Crystal & Space group & Case & Functional & Remark & E_form [eV] \\
\hline
Sc2CoSi2 & P4/mbm & neutral Si vacancy, 30-atom cell, from the pure elements & DFT (PBEsol) & - & 3.5 \\
Mg4RhNi & P4/mmm & neutral antisite magnesium on the rhodium sublattice (MgRh), 24-atom cell, from the pure elements & DFT-LDA & doubtful: it includes the strain energy of another functional's geometry & 1.2 \\
KMg4Sb3 & P4/mmm & neutral vacancy on the potassium sublattice (VK), 32-atom cell, from the pure elements & r2SCAN+D3(BJ) & - & 3.0 \\
La2Au3ZnGa4 & P-4m2 & neutral vacancy on the gold sublattice (VAu) (4-fold site), 30-atom cell, from the pure elements & MACE-MPA-0 (machine-learned potential) & - & 1.6 \\
CoNi3Ge2Si2 & Amm2 & neutral H interstitial, 32-atom cell, from the pure elements & MACE-MPA-0 (machine-learned potential) & - & 0.6 \\
Ga2Al5P7 & Imm2 & neutral vacancy on the aluminum sublattice (VAl) (site 3 of 3), 28-atom cell, from the pure elements & DFT (PBEsol) & - & 5.0 \\
Zr3Rh2AuAl3 & P-62m & neutral nitrogen interstitial (N_i), 27-atom cell, from the pure elements & r2SCAN meta-GGA & - & -0.9 \\
Zr3WN6 & Cmc2_1 & neutral vacancy on the zirconium sublattice (VZr) (site 1 of 2), 40-atom cell, from the pure elements & DFT (PBEsol) & - & 12.4 \\